crystal & symmetry & system & method & remark & surface formation energy [J/m^2] \\
\hline
AuPSr & P2$_{1}$3 & (110) face, t$_{film}$ = 9.3 Å & r2SCAN+D4 & - & 0.7 \\
ScAuIn & P-62m & (10-10) surface, 4.4 Å film & r2SCAN+SOC & doubtful: it includes the strain energy of another functional's geometry & 1.3 \\